Within DFT-r2SCAN, tetragonal LaYAl₂O₆ (I4̄2m, No. 121) is found to have an atomic volume of 10.5 Å^3/atom.